Formula, Symmetry, Case, Functional, Result
double perovskite cesium sodium scandium chloride, -, -, r2SCAN+rVV10, formation energy per atom -2.48 eV/atom
tetragonal KRhP, P4/nmm, compare: mixture, PBE against the same mixture, PBE energy relative to the mixture of competing phases -11 meV per atom